Relaxed structures from a DFT study of interstitial C near the interface of Si4O5N2 on Si(001)

They can include metastable forms and reference structures, such as a clean host or a free molecule. Learned potentials proposed many of the starting structures, and made any amorphous part.

A periodic cell (CH12N44O108Si308, charge +2), relaxed in HSE06:
473
Lattice="11.5491 11.5491 0 -11.5491 11.5491 0 -0.5436 -0.5228 28.8671" pbc="T T T"
O -0.629 18.809 0.149
O -0.316 7.409 0.229
O -11.169 11.322 0.316
O -8.253 11.297 0.332
O 3.237 11.281 0.34
O 0.353 11.385 0.284
C 2.555 6.76 0.549
Si 10.287 11.392 0.503
Si -1.285 11.485 0.514
Si 2.235 3.418 0.625
Si -2.211 3.81 0.558
O 5.294 6.032 0.62
Si 4.349 7.333 0.57
Si -6.612 11.237 0.627
Si 4.887 11.209 0.626
Si 2.213 15.113 0.648
Si -2.235 15.389 0.57
O 5.156 17.566 0.608
Si -6.97 7.526 0.668
Si -6.328 14.822 0.827
Si 5.199 14.825 0.844
Si -2.067 18.972 0.985
Si 2.278 19.114 1.024
Si -2.057 7.522 1.09
Si 1.158 7.729 1.103
Si -9.713 11.294 1.118
Si 1.786 11.403 1.107
Si 9.57 13.319 1.817
O 4.83 8.04 1.929
O -5.987 8.065 1.851
Si 9.511 9.552 1.947
Si -2.001 13.365 1.851
Si 2.038 5.427 1.973
Si -2.02 9.663 2.014
Si 5.487 16.783 2.048
Si 1.814 17.061 2.04
Si -6.065 12.993 2.135
Si 5.465 12.973 2.125
Si -6.006 16.762 2.061
Si -2.113 5.518 2.198
Si -9.704 13.306 2.241
Si -2.14 17.058 2.232
Si 5.337 9.583 2.27
Si -6.047 9.654 2.298
Si 1.828 13.4 2.255
Si 1.79 20.934 2.387
Si 1.614 9.54 2.494
Si 7.571 13.244 3.244
Si 7.504 9.551 3.306
Si -3.98 13.262 3.282
Si -0.19 1.87 3.403
Si -4.126 5.616 3.405
Si -0.065 5.678 3.36
Si -3.981 9.649 3.417
Si -0.206 13.446 3.437
Si -4.111 17.126 3.446
Si -0.127 17.118 3.44
Si 3.666 17.106 3.52
Si -0.249 21.008 3.507
Si 3.75 5.572 3.569
Si -7.843 13.26 3.635
Si 3.692 13.267 3.637
Si -7.889 9.554 3.747
Si -0.347 9.572 3.671
Si 3.586 9.562 3.791
Si -4.055 7.604 4.718
Si 7.484 7.585 4.716
Si 7.524 11.413 4.748
Si 7.512 15.189 4.707
Si -0.115 3.754 4.803
Si -0.204 7.546 4.849
Si -3.987 11.486 4.841
Si 11.344 11.453 4.777
Si -4.048 15.178 4.76
Si -0.202 19.06 4.817
Si 3.673 7.52 4.923
Si -0.242 11.554 4.885
Si -7.84 15.216 4.929
Si 3.702 15.232 4.921
Si -0.17 15.28 4.885
Si 3.689 19.057 4.885
Si -7.925 11.438 5.057
Si 3.563 11.466 5.076
Si -2.109 3.729 6.113
Si 9.429 11.42 6.145
Si -2.149 19.083 6.14
Si 1.754 3.697 6.237
Si -2.16 7.531 6.158
Si 1.719 7.542 6.228
Si -5.919 7.552 6.192
Si 5.633 7.557 6.203
Si -5.914 11.421 6.233
Si 5.623 11.405 6.192
Si -5.902 15.215 6.233
Si 5.656 15.224 6.202
Si -2.136 15.252 6.185
Si 1.725 19.087 6.192
Si -9.903 11.435 6.25
Si -2.126 11.476 6.255
Si 1.626 11.465 6.315
Si 1.751 15.239 6.25
Si -2.136 5.622 7.542
Si -2.112 9.486 7.528
Si 9.436 9.482 7.503
Si 9.45 13.341 7.513
Si -2.141 17.185 7.55
Si 1.702 21.028 7.536
Si 1.708 1.783 7.604
Si 1.732 5.627 7.597
Si -5.937 9.478 7.559
Si 1.696 9.489 7.564
Si 5.61 9.486 7.557
Si -5.935 13.312 7.606
Si 5.618 13.308 7.565
Si -2.12 13.369 7.619
Si -5.914 17.173 7.562
Si 1.738 17.185 7.585
Si 5.643 17.17 7.552
Si 1.712 13.359 7.652
Si -0.207 1.776 8.936
Si -4.023 5.628 8.947
Si -0.209 5.629 8.934
Si 3.689 5.636 8.926
Si -7.908 9.499 8.871
Si -4.02 9.491 8.92
Si -0.204 9.49 8.924
Si 3.646 9.503 8.88
Si 7.536 9.498 8.907
Si -7.886 13.307 8.919
Si 3.685 13.31 8.922
Si 7.536 13.315 8.907
Si -0.203 17.186 8.93
Si 3.693 17.185 8.916
Si -0.2 21.039 8.897
Si -4.037 13.321 8.973
Si -0.2 13.342 8.987
Si -4.026 17.186 8.954
Si -0.182 -0.157 10.303
Si -4.035 3.677 10.262
Si -0.19 3.687 10.286
Si 3.673 3.678 10.263
Si -7.893 7.6 10.252
Si -4.022 7.581 10.281
Si -0.183 7.586 10.279
Si 3.653 7.602 10.258
Si 7.524 7.592 10.279
Si -7.897 11.385 10.282
Si -4.031 11.392 10.331
Si -0.181 11.395 10.327
Si 3.66 11.391 10.287
Si 7.528 11.403 10.305
Si -4.044 15.246 10.291
Si 3.684 15.232 10.262
Si -0.185 15.26 10.31
Si -0.181 19.143 10.269
Si -2.123 3.643 11.609
Si 1.757 3.657 11.63
Si -2.095 7.609 11.63
Si -5.972 7.665 11.605
Si 5.578 7.669 11.607
Si -5.965 15.242 11.634
Si -2.123 15.204 11.624
Si 1.769 15.214 11.636
Si 5.598 15.237 11.622
Si 1.742 19.114 11.648
Si -2.093 19.163 11.624
Si 1.74 7.562 11.655
Si -9.793 11.383 11.68
Si -5.992 11.393 11.664
Si -2.1 11.399 11.692
Si 1.763 11.384 11.689
Si 5.571 11.4 11.654
Si 9.453 11.401 11.676
Si -2.073 5.614 12.834
Si -6.012 5.698 12.837
Si 5.529 5.704 12.842
Si -2.072 17.175 12.841
Si 1.749 5.588 12.957
Si -5.99 13.313 13.017
Si 5.565 13.315 13.012
Si 1.756 17.144 12.958
Si -2.108 1.765 13.051
Si 1.743 1.757 13.055
Si -9.751 9.466 13.072
Si -5.937 9.526 13.109
Si -2.106 9.496 13.078
Si 1.8 9.465 13.078
Si 5.617 9.533 13.105
Si 9.444 9.501 13.069
Si -2.11 13.318 13.058
Si 1.745 13.311 13.058
Si -4.037 5.78 14.03
Si -4.041 17.332 14.031
Si -0.219 5.442 14.241
Si -0.213 16.995 14.242
Si 3.689 5.675 14.301
Si 3.697 17.226 14.298
Si -0.187 1.713 14.434
Si -0.155 9.421 14.395
Si -4.073 13.281 14.379
Si -0.186 13.263 14.437
Si 7.48 13.281 14.376
Si -7.879 13.363 14.434
Si 3.675 13.367 14.429
Si -0.155 20.973 14.39
Si -7.841 9.46 14.521
Si 3.713 9.463 14.519
Si -3.998 9.627 14.514
Si 7.554 9.631 14.51
Si -4.222 3.868 15.277
Si -4.224 15.418 15.276
Si -0.127 7.364 15.524
Si -0.123 18.917 15.522
Si -4.021 7.545 15.582
Si 7.528 7.549 15.579
Si 3.607 3.812 15.738
Si 3.607 15.364 15.734
Si -0.269 3.62 15.824
Si -11.735 11.317 15.8
Si -0.187 11.316 15.802
Si -7.818 11.449 15.812
Si 3.734 11.454 15.807
Si -0.267 15.171 15.825
Si -7.807 7.47 15.863
Si 3.74 7.472 15.861
Si 7.618 11.542 16.05
Si -3.933 11.54 16.052
Si -2.485 3.865 16.741
Si -2.484 15.416 16.737
Si -2.067 7.079 16.77
Si -5.928 15.996 16.79
Si 5.619 15.997 16.787
Si -2.065 18.631 16.763
Si -5.764 6.797 16.948
Si 5.785 6.798 16.942
Si 1.693 6.876 16.912
Si 1.693 18.43 16.915
Si -9.804 11.74 17.014
Si 1.747 11.746 17.006
H -9.825 13.239 17.005
H 1.723 13.246 16.993
Si 1.7 4.374 17.052
Si 1.701 15.926 17.052
Si -5.975 11.51 17.311
Si 5.575 11.514 17.307
N -2.261 5.428 17.417
N -2.257 16.981 17.407
Si -1.874 11.511 17.467
Si 9.678 11.512 17.465
O -3.254 2.755 17.756
O -3.252 14.307 17.753
O 1.39 7.83 18.221
O -6.183 10.121 18.217
O 5.359 10.121 18.206
O 1.396 19.39 18.221
O -5.508 15.496 18.332
O 6.038 15.498 18.329
N -1.799 7.638 18.407
O -2.095 10.236 18.447
O 9.464 10.236 18.442
N -5.905 12.899 18.417
N 5.645 12.898 18.42
N -1.789 19.189 18.398
O -1.304 1.113 18.523
O 1.974 3.719 18.54
O -5.255 6.974 18.506
O 6.293 6.977 18.497
O -1.305 12.662 18.522
O 1.985 15.264 18.535
Si -4.647 14.144 18.59
Si 6.898 14.147 18.591
Si -1.855 6.016 18.949
Si -1.848 17.567 18.94
Si 1.849 11.507 19.341
Si -2.171 8.945 19.414
Si -9.7 11.502 19.352
Si -2.165 20.492 19.408
O -0.426 5.46 19.47
O -0.417 17.009 19.455
O -8.124 8.675 19.568
O 3.421 8.675 19.562
Si -7.117 9.948 19.559
Si 4.43 9.949 19.55
N -7.986 11.453 19.609
N 3.56 11.453 19.607
Si 1.817 8.378 19.672
Si 1.819 19.926 19.678
Si -7.008 12.878 19.781
Si 4.54 12.876 19.783
N 1.049 1.493 19.938
Si -4.41 7.068 19.887
N 1.049 13.044 19.933
Si -4.406 18.619 19.877
Si -0.675 1.317 20.023
Si 1.922 3.046 20.017
N -3.749 8.668 20.03
N 7.802 8.672 20.012
N -10.352 9.993 20.045
N 1.191 9.995 20.025
Si -0.675 12.873 20.021
Si 1.927 14.595 20.015
N -3.062 5.934 20.137
O -4.134 13.841 20.085
O 7.407 13.862 20.092
N -3.057 17.487 20.122
N -8.068 14.077 20.563
N 3.485 14.078 20.565
O 1.359 7.113 20.674
O -1.17 9.034 20.742
O 1.364 18.658 20.671
O -1.17 20.58 20.739
Si 0.453 5.715 20.81
O -6.138 9.709 20.823
O 5.414 9.713 20.809
O 7.56 11.247 20.823
Si 0.452 17.261 20.804
O -1.397 2.486 20.893
H -5.397 6.84 20.947
H 6.15 6.841 20.93
O -3.989 11.235 20.861
O -0.93 11.545 20.896
O 10.621 11.541 20.901
O -1.397 14.041 20.891
O 1.328 4.307 20.963
O 1.33 15.854 20.956
Si -4.538 9.733 21.094
Si 7.016 9.745 21.07
Si -0.091 10.197 21.151
Si -4.501 12.734 21.231
Si 7.047 12.737 21.222
Si -0.094 21.74 21.166
N -6.181 12.72 21.329
N 5.369 12.714 21.329
Si -2.522 5.643 21.731
Si -2.522 17.204 21.723
N -0.789 5.888 22.038
N -0.787 17.428 22.024
H -8.649 12.071 22.078
H 2.9 12.085 22.087
Si -7.67 13.161 22.057
Si 3.887 13.166 22.064
O -2.881 4.154 22.236
O -2.903 15.713 22.212
Si -2.289 2.657 22.256
Si -2.293 14.224 22.251
O -3.562 13.225 22.45
O 7.986 13.215 22.447
O -3.423 6.665 22.608
O -4.245 9.233 22.625
O 7.314 9.263 22.604
O 0.557 10.369 22.643
O -3.44 18.24 22.567
O -11.015 10.363 22.667
Si -4.308 7.786 23.343
Si 7.236 7.813 23.316
O -5.884 7.375 23.417
O 5.649 7.426 23.372
O -1.379 2.406 23.561
O -7.591 13.581 23.635
O 3.989 13.581 23.644
O -1.381 13.993 23.558
H 1.327 4.788 23.654
Si -0.574 6.16 23.719
H 1.323 16.343 23.701
Si -0.579 17.708 23.712
O -0.748 7.729 24.134
Si 1.02 10.901 24.124
O -0.752 19.289 24.074
Si -10.54 10.871 24.154
N 0.887 5.449 24.279
O 3.241 8.059 24.325
H -4.445 15.909 24.313
N 0.867 17.005 24.311
O -8.29 8.039 24.374
O -9.037 11.475 24.355
O 2.511 11.51 24.357
H -4.374 4.332 24.477
O -1.851 5.526 24.518
O -1.889 17.08 24.453
O 0.053 0.525 24.65
O 0.038 12.082 24.603
Si -6.808 7.484 24.736
Si 4.717 7.475 24.686
Si -1.077 1.63 24.936
Si -7.962 12.573 24.892
Si 3.603 12.587 24.908
Si -1.061 13.21 24.925
N -3.726 19.283 24.928
N -3.695 7.738 24.959
N 0.901 9.488 25.088
N -4.42 16.479 25.146
N 0.893 21.011 25.119
N -4.355 4.943 25.281
O 4.609 5.978 25.341
Si -3.156 17.625 25.301
Si -0.634 20.288 25.347
Si -3.107 6.103 25.36
Si -0.61 8.781 25.357
O -6.64 11.804 25.425
O 4.895 11.767 25.441
O -6.865 6.027 25.476
Si 2.208 8.493 25.51
O -1.75 9.902 25.508
O 9.789 9.889 25.462
Si -9.342 8.475 25.551
O 9.194 12.437 25.601
O -2.336 12.466 25.595
Si 1.407 5.53 25.908
N 5.36 8.543 25.875
N -6.149 8.615 25.852
O -0.581 2.761 25.982
N -4.276 10.556 26.03
O -0.533 14.301 25.982
Si 1.359 17.082 25.962
Si -4.475 8.84 26.053
Si 7.044 8.791 26.059
N 7.252 10.512 26.054
O -8.508 13.491 26.112
O 3.089 13.515 26.132
Si -5.793 16.667 26.136
O 1.828 7.063 26.205
O 1.815 18.607 26.234
Si -5.737 5.148 26.264
Si -2.656 11.033 26.259
Si 8.884 10.986 26.252
O 2.514 4.459 26.386
O 2.504 16.02 26.396
O 2.945 9.369 26.633
O -8.582 9.356 26.662
Si 5.896 11.408 26.678
Si -5.627 11.46 26.656
O -0.653 19.439 26.718
O -0.555 7.966 26.773
N -6.426 15.203 26.788
N 5.142 15.228 26.846
N -2.671 17.683 26.929
N 0.063 5.242 26.983
N -2.567 6.22 27.005
Si -8.111 14.809 26.988
Si 3.436 14.847 27.018
N 0.011 16.779 26.998
Si 4.407 9.027 27.2
Si -7.092 9.091 27.189
Si -0.38 3.595 27.329
O -5.065 12.833 27.309
O 6.429 12.786 27.346
Si -0.384 15.142 27.342
Si -0.964 6.532 27.369
O -5.251 17.566 27.386
Si -1.082 18.036 27.411
O -5.131 6.025 27.521
O 7.448 8.345 27.574
O -4.049 8.414 27.577
O 9.21 11.01 27.845
N -6.452 10.531 27.892
N 5.062 10.459 27.909
O -2.374 11.056 27.862
Si -5.45 14.292 27.926
Si -3.914 18.305 27.933
Si -3.823 6.855 27.977
Si 6.091 14.259 27.958
O 0.74 2.819 28.184
O -7.159 7.881 28.24
O 0.74 14.378 28.203
O -1.608 3.658 28.347
O 4.164 7.819 28.251
O -1.642 15.107 28.325
O -4.068 3.362 28.465
H 1.841 5.691 28.493
O -4.102 14.982 28.485
H 1.216 18.823 28.535
N -8.328 14.508 28.709
N 3.208 14.539 28.734

A periodic cell (CH12N44O108Si308, charge +1, net moment 1 μB), relaxed in HSE06:
473
Lattice="11.5491 11.5491 0 -11.5491 11.5491 0 -0.5436 -0.5228 28.8671" pbc="T T T"
O -0.389 7.434 0.174
O -0.627 18.815 0.153
O -11.17 11.31 0.32
O -8.254 11.288 0.34
O 3.244 11.331 0.332
O 0.36 11.418 0.286
Si 10.287 11.393 0.512
Si -1.276 11.477 0.516
Si 2.252 3.402 0.641
Si -2.21 3.816 0.564
O 5.221 6.04 0.616
Si 4.258 7.34 0.596
Si -6.612 11.238 0.633
Si 4.883 11.217 0.635
Si -2.234 15.386 0.574
O 5.165 17.57 0.615
C 2.474 6.756 0.656
Si -6.963 7.529 0.675
Si 2.217 15.133 0.657
Si -6.323 14.826 0.828
Si 5.201 14.83 0.849
Si -2.063 18.973 0.996
Si 2.285 19.121 1.032
Si -2.028 7.518 1.063
Si -9.715 11.284 1.129
Si 1.795 11.44 1.116
Si 1.011 7.651 1.31
Si 9.574 13.323 1.822
O 4.818 8.042 1.935
O -5.979 8.07 1.854
Si -2.001 13.361 1.85
Si 2.07 5.363 1.991
Si 9.509 9.553 1.956
Si -2 9.652 2.014
Si -6.019 16.779 2.047
Si 1.822 17.073 2.043
Si -6.064 12.997 2.139
Si 5.47 12.978 2.132
Si 5.503 16.786 2.054
Si -2.084 5.526 2.196
Si -9.712 13.29 2.244
Si -2.133 17.056 2.236
Si 5.323 9.582 2.275
Si -6.034 9.658 2.304
Si 1.83 13.43 2.254
Si 1.792 20.931 2.398
Si 1.639 9.589 2.461
Si 7.576 13.247 3.249
Si 0.001 5.68 3.309
Si 7.496 9.553 3.306
Si -3.978 13.262 3.284
Si -0.192 1.874 3.416
Si -4.098 5.611 3.401
Si -3.961 9.651 3.414
Si -0.204 13.45 3.438
Si -4.116 17.133 3.43
Si -0.121 17.12 3.443
Si 3.676 17.107 3.522
Si -0.248 21.009 3.515
Si 3.764 5.547 3.583
Si -7.848 13.257 3.635
Si 3.691 13.27 3.639
Si -0.308 9.585 3.663
Si -7.881 9.554 3.75
Si 3.57 9.573 3.791
Si -4.041 7.603 4.713
Si 7.483 7.585 4.713
Si 7.518 15.19 4.715
Si -0.132 3.772 4.8
Si -0.181 7.537 4.816
Si 7.524 11.414 4.751
Si -3.983 11.485 4.843
Si 11.343 11.456 4.78
Si -4.054 15.185 4.752
Si -0.2 19.059 4.82
Si 3.67 7.519 4.912
Si -0.245 11.555 4.886
Si -7.84 15.203 4.942
Si 3.705 15.232 4.924
Si -0.171 15.281 4.887
Si 3.698 19.057 4.887
Si -7.922 11.437 5.06
Si 3.569 11.468 5.081
Si -2.105 3.715 6.123
Si -2.134 7.529 6.139
Si 9.428 11.419 6.148
Si -2.151 19.083 6.139
Si 1.74 3.691 6.232
Si 1.719 7.54 6.222
Si -5.906 7.551 6.188
Si 5.627 7.558 6.196
Si -5.91 11.421 6.234
Si 5.625 11.412 6.197
Si -5.901 15.209 6.238
Si 5.66 15.225 6.204
Si -2.141 15.256 6.181
Si 1.73 19.088 6.192
Si -9.902 11.436 6.252
Si -2.124 11.481 6.258
Si 1.627 11.469 6.312
Si 1.752 15.239 6.251
Si -2.131 5.623 7.534
Si -2.105 9.481 7.519
Si 9.436 9.481 7.503
Si 9.444 13.336 7.521
Si -2.142 17.186 7.549
Si 1.705 21.029 7.537
Si 1.71 1.784 7.606
Si -5.901 5.623 7.552
Si 1.733 5.624 7.591
Si -5.932 9.476 7.558
Si 1.7 9.488 7.558
Si 5.611 9.486 7.554
Si -5.929 13.308 7.612
Si 5.623 13.311 7.571
Si -2.123 13.373 7.619
Si -5.915 17.174 7.559
Si 1.741 17.185 7.585
Si 1.714 13.359 7.653
Si -0.206 1.772 8.936
Si -4.016 5.63 8.944
Si -0.206 5.628 8.929
Si 3.688 5.635 8.922
Si -7.904 9.498 8.87
Si -4.012 9.489 8.915
Si -0.2 9.49 8.918
Si 3.647 9.504 8.877
Si 7.535 9.497 8.906
Si -7.885 13.305 8.92
Si 3.687 13.311 8.923
Si 7.536 13.311 8.917
Si -0.202 17.186 8.928
Si 3.697 17.186 8.915
Si -0.199 21.038 8.897
Si -4.034 13.32 8.977
Si -0.2 13.344 8.985
Si -4.028 17.187 8.953
Si -0.181 -0.158 10.303
Si -4.031 3.679 10.262
Si -0.189 3.686 10.284
Si -7.892 7.6 10.252
Si -4.02 7.58 10.279
Si -0.181 7.585 10.275
Si 3.654 7.602 10.255
Si 7.524 7.591 10.279
Si -7.894 11.384 10.282
Si -4.027 11.388 10.33
Si -0.18 11.394 10.323
Si 3.662 11.39 10.286
Si 7.526 11.399 10.309
Si -7.874 15.227 10.262
Si -4.044 15.247 10.292
Si 3.686 15.233 10.262
Si -0.184 15.261 10.309
Si -0.181 19.143 10.269
Si -2.12 3.643 11.609
Si 1.758 3.657 11.628
Si -2.092 7.609 11.628
Si -5.969 7.664 11.604
Si 5.577 7.669 11.607
Si -5.965 15.242 11.635
Si -2.122 15.205 11.624
Si 1.77 15.215 11.636
Si 5.6 15.238 11.622
Si 1.742 19.113 11.648
Si -2.093 19.163 11.624
Si 1.742 7.562 11.652
Si -9.792 11.381 11.68
Si -5.989 11.391 11.663
Si -2.097 11.398 11.691
Si 1.764 11.384 11.687
Si 5.57 11.397 11.657
Si 9.453 11.399 11.677
Si -2.071 5.614 12.833
Si -6.011 5.699 12.837
Si 5.53 5.704 12.842
Si -2.072 17.175 12.841
Si -2.108 1.764 13.05
Si 1.75 5.588 12.954
Si -5.989 13.312 13.015
Si 5.565 13.315 13.011
Si 1.756 17.144 12.958
Si 1.743 1.757 13.053
Si -9.751 9.465 13.073
Si -5.936 9.525 13.109
Si -2.104 9.495 13.076
Si 1.801 9.464 13.076
Si 5.616 9.531 13.106
Si 9.444 9.499 13.07
Si -2.109 13.318 13.056
Si 1.746 13.31 13.057
Si -4.035 5.779 14.029
Si -4.04 17.332 14.031
Si -0.217 5.442 14.24
Si -0.213 16.995 14.242
Si 3.69 5.675 14.299
Si 3.698 17.226 14.298
Si -0.186 1.712 14.433
Si -0.153 9.421 14.395
Si -4.072 13.281 14.377
Si -0.185 13.264 14.436
Si 7.48 13.28 14.375
Si -7.879 13.362 14.431
Si 3.675 13.367 14.429
Si -0.155 20.972 14.392
Si -7.84 9.459 14.52
Si 3.712 9.462 14.52
Si -3.997 9.626 14.512
Si 7.553 9.629 14.511
Si -4.221 3.867 15.275
Si -4.222 15.418 15.275
Si -0.125 7.363 15.523
Si -0.123 18.916 15.525
Si -4.019 7.544 15.58
Si 7.528 7.548 15.581
Si 3.608 3.812 15.736
Si 3.608 15.363 15.735
Si -0.268 3.619 15.823
Si -11.736 11.317 15.801
Si -0.187 11.316 15.801
Si -7.819 11.448 15.809
Si 3.734 11.453 15.807
Si -0.266 15.171 15.825
Si -7.807 7.47 15.863
Si 3.741 7.471 15.861
Si -3.933 11.539 16.049
Si 7.617 11.542 16.051
Si -2.485 3.864 16.739
Si -2.484 15.416 16.738
Si -2.065 7.079 16.767
Si -5.929 15.995 16.789
Si 5.62 15.996 16.787
Si -2.065 18.63 16.766
Si -5.762 6.796 16.945
Si 5.785 6.797 16.944
Si 1.694 6.875 16.911
Si 1.693 18.429 16.916
Si 1.7 4.372 17.049
Si -9.805 11.738 17.014
Si 1.746 11.746 17.007
H -9.825 13.238 17.007
H 1.724 13.246 16.996
Si 1.702 15.924 17.054
Si -5.975 11.509 17.306
Si 5.574 11.515 17.308
N -2.26 5.428 17.414
N -2.26 16.979 17.412
Si -1.873 11.512 17.466
Si 9.677 11.513 17.468
O -3.254 2.756 17.756
O -3.253 14.305 17.753
O 1.392 7.832 18.219
O -6.185 10.119 18.212
O 5.358 10.123 18.209
O 1.394 19.387 18.223
O -5.509 15.495 18.331
O 6.039 15.498 18.329
N -1.795 7.637 18.405
O -2.092 10.236 18.445
O 9.463 10.236 18.445
N -5.905 12.896 18.414
N 5.643 12.899 18.421
N -1.792 19.188 18.402
O -1.307 1.113 18.529
O 1.976 3.715 18.537
O -5.253 6.974 18.502
O 6.292 6.977 18.5
O -1.306 12.665 18.522
O 1.985 15.265 18.539
Si -4.649 14.142 18.588
Si 6.898 14.147 18.592
Si -1.853 6.014 18.946
Si -1.852 17.566 18.944
Si 1.848 11.508 19.342
Si -2.168 8.944 19.412
Si -9.702 11.5 19.351
Si -2.167 20.492 19.41
O -0.423 5.457 19.462
O -0.422 17.009 19.46
O -8.126 8.673 19.566
O 3.421 8.676 19.564
Si -7.118 9.947 19.554
Si 4.429 9.951 19.553
N -7.987 11.451 19.606
N 3.56 11.455 19.61
Si 1.816 8.378 19.671
Si 1.817 19.924 19.679
Si -7.009 12.875 19.778
Si 4.538 12.878 19.786
N 1.048 1.492 19.938
Si -4.407 7.066 19.884
N 1.048 13.045 19.935
Si -4.409 18.62 19.881
Si -0.676 1.317 20.028
Si 1.923 3.043 20.015
N -3.747 8.667 20.024
N 7.8 8.673 20.015
N -10.354 9.992 20.044
N 1.191 9.995 20.023
Si -0.677 12.874 20.022
Si 1.925 14.596 20.019
N -3.06 5.931 20.133
O -4.135 13.842 20.084
O 7.409 13.859 20.091
N -3.061 17.488 20.128
N -8.067 14.074 20.56
N 3.483 14.078 20.57
O 1.36 7.112 20.67
O -1.169 9.034 20.74
O 1.361 18.657 20.673
O -1.171 20.579 20.74
Si 0.452 5.713 20.806
O -6.137 9.708 20.816
O 5.413 9.714 20.812
O 7.559 11.246 20.828
Si 0.447 17.261 20.81
O -1.395 2.483 20.902
H -5.397 6.839 20.94
H 6.145 6.845 20.932
O -3.989 11.235 20.853
O -0.934 11.544 20.891
O 10.621 11.539 20.903
O -1.398 14.04 20.895
O 1.33 4.306 20.958
O 1.327 15.854 20.959
Si -4.537 9.733 21.087
Si 7.014 9.744 21.076
Si -0.091 10.199 21.15
Si -4.501 12.733 21.228
Si 7.047 12.737 21.225
Si -0.093 21.738 21.169
N -6.181 12.716 21.325
N 5.369 12.716 21.33
Si -2.523 5.643 21.731
Si -2.528 17.206 21.731
N -0.788 5.882 22.03
N -0.792 17.43 22.03
H -8.647 12.067 22.073
H 2.903 12.083 22.088
Si -7.669 13.157 22.055
Si 3.888 13.165 22.07
O -2.885 4.154 22.234
O -2.906 15.712 22.213
Si -2.289 2.658 22.264
Si -2.294 14.225 22.256
O -3.562 13.223 22.448
O 7.985 13.216 22.449
O -3.432 6.669 22.595
O -4.247 9.236 22.618
O 7.311 9.262 22.609
O 0.56 10.381 22.637
O -3.45 18.241 22.572
O -11.012 10.359 22.666
Si -4.313 7.789 23.338
Si 7.229 7.814 23.329
O -5.891 7.383 23.41
O 5.642 7.433 23.385
O -1.385 2.41 23.574
O -7.588 13.577 23.631
O 3.992 13.579 23.648
O -1.386 13.995 23.565
H 1.342 4.823 23.66
Si -0.574 6.172 23.712
H 1.308 16.335 23.709
Si -0.585 17.712 23.719
O -0.759 7.752 24.078
Si 1.019 10.905 24.124
O -0.756 19.293 24.075
Si -10.541 10.871 24.156
N 0.886 5.471 24.288
O 3.236 8.057 24.333
H -4.45 15.908 24.328
N 0.862 17.008 24.315
H -4.397 4.345 24.447
O -8.296 8.042 24.372
O -9.038 11.476 24.351
O 2.509 11.516 24.357
O -1.855 5.541 24.502
O -1.896 17.085 24.458
O 0.048 0.524 24.642
O 0.038 12.087 24.6
Si -6.813 7.486 24.733
Si 4.71 7.474 24.703
Si -1.076 1.631 24.948
N -3.7 7.742 24.948
Si -7.964 12.574 24.892
Si 3.602 12.588 24.916
Si -1.062 13.212 24.932
N -3.733 19.285 24.94
N 0.895 9.487 25.076
N 0.89 21.012 25.122
N -4.423 16.479 25.16
N -4.367 4.946 25.258
O 4.608 5.973 25.347
Si -3.117 6.102 25.349
Si -0.624 8.784 25.321
Si -3.162 17.626 25.313
O -6.642 11.805 25.426
O 4.892 11.765 25.448
Si -0.638 20.291 25.351
O -6.872 6.025 25.465
Si 2.201 8.497 25.517
O -1.756 9.913 25.48
O 9.785 9.891 25.465
Si -9.344 8.477 25.554
O 9.194 12.436 25.609
O -2.336 12.469 25.602
N -6.154 8.616 25.849
Si 1.402 5.538 25.924
N 5.35 8.532 25.902
O -0.566 2.754 25.991
Si -4.479 8.839 26.049
N -4.278 10.556 26.028
O -0.53 14.303 25.986
Si 1.356 17.083 25.967
Si 7.032 8.788 26.077
N 7.246 10.509 26.062
O -8.515 13.497 26.101
O 3.085 13.518 26.135
O 1.832 7.07 26.221
Si -5.798 16.666 26.151
O 1.812 18.609 26.234
Si -5.742 5.146 26.254
Si -2.656 11.03 26.259
Si 8.879 10.985 26.261
O 2.51 4.46 26.39
O 2.503 16.022 26.396
O 2.94 9.394 26.62
O -0.575 7.948 26.712
O -8.584 9.356 26.663
Si 5.889 11.403 26.69
Si -5.628 11.459 26.658
O -0.656 19.439 26.718
N -6.428 15.198 26.79
N 5.141 15.226 26.841
N -2.674 17.684 26.939
N 0.053 5.244 26.982
N -2.585 6.209 26.985
Si -8.115 14.807 26.993
Si 3.436 14.85 27.023
N 0.008 16.782 27.001
Si 4.383 9.023 27.221
Si -7.093 9.092 27.192
Si -0.372 3.597 27.34
O -5.063 12.832 27.307
Si -0.382 15.144 27.349
Si -0.984 6.536 27.358
O 6.422 12.783 27.352
O -5.256 17.565 27.401
Si -1.084 18.038 27.418
O -5.142 6.024 27.508
O 7.448 8.342 27.588
O -4.055 8.408 27.569
N -6.454 10.533 27.894
N 5.06 10.452 27.919
O -2.367 11.04 27.859
O 9.208 11.005 27.852
Si -5.448 14.29 27.93
Si -3.917 18.302 27.949
Si -3.828 6.847 27.974
Si 6.09 14.261 27.961
O 0.749 2.831 28.198
O -7.159 7.881 28.242
O 0.747 14.389 28.208
O -1.614 3.642 28.339
O 4.092 7.824 28.267
O -1.64 15.106 28.329
O -4.069 3.361 28.467
O -4.097 14.981 28.48
H 1.223 18.827 28.543
H 1.714 5.736 28.579
N -8.318 14.476 28.703
N 3.211 14.551 28.739
